When Sb in place of one Ru atom 2.2 Å below the Ru/Si-terminated CsCl-type RuSi(110) surface is calculated with rev-vdW-DF2 (remark: metastable, as a structure with a displaced host atom lies over 1 eV lower), the height of Sb relative to the top atomic plane of the clean surface is -1.91 Å, the Sb offset from the lattice site is 0.30 Å, the distance between Sb and the closest Ru atom is 2.67 Å, the distance between Sb and the closest Si atom is 2.70 Å, the QTAIM charge of Sb is 0.31 e and the maximum host-atom displacement is 0.61 Å.

We ran rev-vdW-DF2 on Sb substituting for one Si atom at a depth of 0.4 Å in Si-terminated TaSi₂(101̄2) and found that its height of Sb relative to the top atomic plane of the clean surface is 0.10 Å, its Sb offset from the lattice site is 0.47 Å, its distance between Sb and the closest Si atom is 2.81 Å, its distance between Sb and the closest Ta atom is 2.91 Å, its QTAIM charge of Sb is -0.29 e and its maximum host-atom displacement is 0.05 Å.

We ran rev-vdW-DF2 on Sb substituting for one Si atom at a depth of 2.7 Å in Si-terminated IrSi(011) (axes b < a < c) and found that its height of Sb relative to the top atomic plane of the clean surface is -2.48 Å, its Sb offset from the lattice site is 0.20 Å, its distance between Sb and the closest Ir atom is 2.56 Å, its distance between Sb and the closest Si atom is 2.94 Å, its QTAIM charge of Sb is 0.91 e and its maximum host-atom displacement is 0.45 Å.

When a single Sb-for-Co substitution 3.8 Å under the terminating Si plane of CoSi₂(111) is calculated with rev-vdW-DF2 (remark: metastable, as a structure with a displaced host atom lies lower), the height of Sb relative to the top atomic plane of the clean surface is -3.49 Å, the Sb offset from the lattice site is 0.29 Å, the distance between Sb and the closest Si atom is 2.64 Å, the QTAIM charge of Sb is -0.41 e and the maximum host-atom displacement is 0.82 Å.

When Sb in place of one Si atom in the top plane of the Si-terminated PtSi(011) surface (axes b < a < c) is calculated with rev-vdW-DF2, the height of Sb relative to the top atomic plane of the clean surface is 0.46 Å, the Sb offset from the lattice site is 0.46 Å, the distance between Sb and the closest Pt atom is 2.72 Å, the distance between Sb and the closest Si atom is 3.02 Å, the QTAIM charge of Sb is 0.53 e and the maximum host-atom displacement is 0.06 Å.

We ran rev-vdW-DF2 on Sb in place of one Cu atom 4.1 Å below the Cu(111) surface and found that its height of Sb relative to the top atomic plane of the clean surface is -4.09 Å, its Sb offset from the lattice site is 0.06 Å, its distance between Sb and the closest Cu atom is 2.62 Å, its QTAIM charge of Sb is 0.17 e and its maximum host-atom displacement is 0.16 Å.

We ran rev-vdW-DF2 on a single Sb-for-Nb substitution 0.7 Å under the terminating Si plane of NbSi₂(101̄2) (Sb relaxes off the site) and found that its height of Sb relative to the top atomic plane of the clean surface is 1.14 Å, its Sb offset from the lattice site is 2.38 Å, its distance between Sb and the closest Si atom is 2.64 Å, its distance between Sb and the closest Nb atom is 3.00 Å, its QTAIM charge of Sb is -0.02 e and its maximum host-atom displacement is 0.84 Å.

We ran rev-vdW-DF2 on Sb in place of one Ir atom in the top plane of the Ir(100) surface (remark: the real surface reconstructs, unlike this one) and found that its height of Sb relative to the top atomic plane of the clean surface is 0.57 Å, its Sb offset from the lattice site is 0.57 Å, its distance between Sb and the closest Ir atom is 2.82 Å, its QTAIM charge of Sb is 0.59 e and its maximum host-atom displacement is 0.04 Å.

When the Sb_Ir defect 4.4 Å beneath the Al/Ir-terminated (110) surface of IrAl is calculated with rev-vdW-DF2, the height of Sb relative to the top atomic plane of the clean surface is -4.23 Å, the Sb offset from the lattice site is 0.20 Å, the distance between Sb and the closest Al atom is 2.77 Å, the distance between Sb and the closest Ir atom is 2.86 Å, the QTAIM charge of Sb is -0.23 e and the maximum host-atom displacement is 0.31 Å.

When the Sb_Co defect 2.1 Å beneath the Al/Co-terminated (110) surface of CoAl is calculated with rev-vdW-DF2 (remark: metastable, as a structure with a displaced host atom lies over 1 eV lower), the height of Sb relative to the top atomic plane of the clean surface is -1.67 Å, the Sb offset from the lattice site is 0.47 Å, the distance between Sb and the closest Co atom is 2.51 Å, the distance between Sb and the closest Al atom is 2.65 Å, the QTAIM charge of Sb is -0.77 e and the maximum host-atom displacement is 0.67 Å.

We ran rev-vdW-DF2 on Sb_Ni in NiSi(111) (Ni/Si-terminated, site depth 1.7 Å) (axes b < a < c, Sb relaxes off the site) (remark: a host atom moved far off its site; metastable, as the impurity lies over 1 eV lower away from the site) and found that its height of Sb relative to the top atomic plane of the clean surface is -0.74 Å, its Sb offset from the lattice site is 1.01 Å, its distance between Sb and the closest Si atom is 2.64 Å, its distance between Sb and the closest Ni atom is 2.64 Å, its QTAIM charge of Sb is 0.10 e and its maximum host-atom displacement is 1.26 Å.

We ran rev-vdW-DF2 on substitutional Sb on one Si site 3.1 Å below the Si-terminated C54-TiSi₂(111) surface (axes a < b < c) (remark: the clean surface is partly reconstructed) and found that its height of Sb relative to the top atomic plane of the clean surface is -3.04 Å, its Sb offset from the lattice site is 0.08 Å, its distance between Sb and the closest Ti atom is 2.65 Å, its distance between Sb and the closest Si atom is 2.67 Å, its QTAIM charge of Sb is -0.48 e and its maximum host-atom displacement is 0.33 Å.

When Sb in place of one Ni atom 2.1 Å below the Al/Ni-terminated NiAl(110) surface is calculated with rev-vdW-DF2 (remark: metastable, as a structure with a displaced host atom lies over 1 eV lower), the height of Sb relative to the top atomic plane of the clean surface is -1.74 Å, the Sb offset from the lattice site is 0.40 Å, the distance between Sb and the closest Ni atom is 2.59 Å, the distance between Sb and the closest Al atom is 2.67 Å, the QTAIM charge of Sb is -0.97 e and the maximum host-atom displacement is 0.61 Å.

When Sb_Al in Al₃Sc(111) (Al/Sc-terminated, site depth 2.5 Å) is calculated with rev-vdW-DF2, the height of Sb relative to the top atomic plane of the clean surface is -2.46 Å, the Sb offset from the lattice site is 0.05 Å, the distance between Sb and the closest Sc atom is 2.83 Å, the distance between Sb and the closest Al atom is 2.94 Å, the QTAIM charge of Sb is -1.30 e and the maximum host-atom displacement is 0.22 Å.

When Sb substituting for one Al atom at a depth of 2.8 Å in Al-terminated RuAl(100) is calculated with rev-vdW-DF2, the height of Sb relative to the top atomic plane of the clean surface is -2.79 Å, the Sb offset from the lattice site is 0.02 Å, the distance between Sb and the closest Ru atom is 2.61 Å, the distance between Sb and the closest Al atom is 2.94 Å, the QTAIM charge of Sb is 0.46 e and the maximum host-atom displacement is 0.15 Å.

We ran rev-vdW-DF2 on Sb in place of one Si atom 2.5 Å below the Si-terminated tetragonal WSi2(112) surface (remark: metastable, as a structure with a displaced host atom lies lower) and found that its height of Sb relative to the top atomic plane of the clean surface is -2.41 Å, its Sb offset from the lattice site is 0.12 Å, its distance between Sb and the closest W atom is 2.66 Å, its distance between Sb and the closest Si atom is 2.70 Å, its QTAIM charge of Sb is 0.04 e and its maximum host-atom displacement is 0.52 Å.